First-principles data

- YIrPtSi2 [P4/nmm], (100) surface, 4.1 Å film: DFT (r2SCAN) work function Φ 4.42 eV
- Ni3GeSe4 [#121], (100) slab, film thickness 5.4 Å: DFT (PBEsol) N(E) within ~0.2 eV of EF 0.679 states/eV per atom